Ag2SbF8 (C2/m, #12)
functional: SevenNet-l3i5 (machine-learned potential)
remark: without LO-TO splitting
highest zone-center phonon frequency: 610 cm-1

TaWMo3 (Cm, #8)
functional: PET-OMAD-S (machine-learned potential)
remark: without LO-TO splitting
highest zone-center phonon frequency: 236 cm-1

Cd4ZnSeTe4 (R3m, #160)
functional: Stillinger-Weber (force field)
remark: without LO-TO splitting
highest zone-center phonon frequency: 264 cm-1

Hf2CSi (P63/mmc)
functional: PET-OMat-S (machine-learned potential)
remark: without LO-TO splitting
highest zone-center phonon frequency: 591 cm-1

InAl2NAs2 (P3m1, #156)
functional: PET-OMat-S (machine-learned potential)
remark: without LO-TO splitting
highest zone-center phonon frequency: 665 cm-1

Ti2Ta5 (I4/mmm, #139)
functional: GGA-PBEsol
remark: without LO-TO splitting
highest zone-center phonon frequency: 221 cm-1

Sc2Co3Al (P6_3/mmc, #194)
functional: GGA-PBEsol
remark: without LO-TO splitting
highest zone-center phonon frequency: 393 cm-1

HfTiN2 (P63/mmc)
functional: PET-OMAD-S (machine-learned potential)
remark: without LO-TO splitting
highest zone-center phonon frequency: 637 cm-1

InAl2PSb2 (P3m1)
functional: GGA-PBEsol
remark: without LO-TO splitting
highest zone-center phonon frequency: 337 cm-1

Bi2Si2O7 (C2/m, #12)
functional: GGA-PBEsol
remark: without LO-TO splitting
highest zone-center phonon frequency: 1030 cm-1

MgCo3Al2 (P4/mmm, #123)
functional: GGA-PBEsol
remark: without LO-TO splitting
highest zone-center phonon frequency: 391 cm-1

WIr2Al (P4/mmm, #123)
functional: GGA-PBEsol
remark: without LO-TO splitting
highest zone-center phonon frequency: 369 cm-1